We ran PET-MAD-S 1.6+D3(BJ) (machine-learned potential) on Au₂In₂SSe₃ in Pm and found that its incompressibility is 23 GPa.
We ran r2SCAN+D3(BJ) on MoSbBi in I4/mmm and found that its formation energy from the elements is 0.10 eV atom⁻¹.
When SiO2 in Pbca is calculated with HSE12, the calculated E_g is 8.62 eV. When SiO2 (amorphous, fused silica) is measured, the band gap is 8.9 eV.
When Zr3N2 in R-3m is calculated with DFT (PBEsol), the DOS within ~0.2 eV of E_F is 0.557 states/eV per atom.
We ran HSE06 hybrid DFT on In₃Ni₂Sr in P6/mmm (remark: doubtful: it includes the strain energy of another functional's geometry) and found that its formation energy from the elements is -0.27 eV atom⁻¹.
We ran HSE06 hybrid DFT on Ba₄PdPt₃Te₄ in C2 and found that its energy relative to the composition-weighted average of BaPdTe and BaPtTe in their I41md forms is 0.471 meV/atom.
We ran rev-vdW-DF2 on Ge₃Se₂Sn₃Te₄ in Cm (P = 6 GPa) (remark: doubtful: the gap is so narrow that the bands may be crossed or inverted) and found that its calculated E_g^dir is 0.152 eV.
When SrHfPd2 in P4/mmm is calculated with r2SCAN meta-GGA, the phonon-induced electrical resistivity parallel to the basal plane at 300 K is 14.02 μΩ·cm, the c-axis ρ_e-ph at 300 K is 21.17 μΩ·cm, the EPC constant λ is 0.255 and the electronic mean free path at T = 300 K is 9.625 nm.
When PtPdAgGa in P4mm (on the lattice of PtPdAgAl) is calculated with r2SCAN meta-GGA, the phonon-induced electrical resistivity parallel to the basal plane at 300 K is 4.990 μΩ·cm, the c-axis ρ_e-ph at 300 K is 3.793 μΩ·cm, the EPC constant λ is 0.186 and the electronic mean free path at T = 300 K is 28.24 nm.
When YCuTl5 in P4/mmm is calculated with r2SCAN meta-GGA, the formation energy from the elements is -0.07 eV atom⁻¹.
When Cd₆HfO₈ in Fm3̄m is calculated with DFT (PBEsol), the lowest zone-center optical phonon frequency (negative if imaginary) is 52.19 1/cm.
When BiCoTi in F4̄3m is calculated with r2SCAN meta-GGA (remark: without LO-TO splitting), the maximum zone-center phonon frequency (no LO-TO splitting) is 239 1/cm.
When InPd₂Pt in P4/mmm is calculated with rSCAN (remark: doubtful: it includes the strain energy of another functional's geometry), the formation energy from the elements is -0.47 eV atom⁻¹.
We ran optB88-vdW on InGa2Al2N5 in R3m and found that its conduction-band effective mass is 0.19 m_0.
When YTeH in P63/mmc is calculated with r2SCAN meta-GGA, the formation energy from the elements is -1.31 eV atom⁻¹.
We ran r2SCAN+D3(BJ) on AlInN₂ in P4̄m2 ([100] axis strained uniaxially by +3%) (remark: without LO-TO splitting) and found that its maximum zone-center phonon frequency (no LO-TO splitting) is 635 1/cm.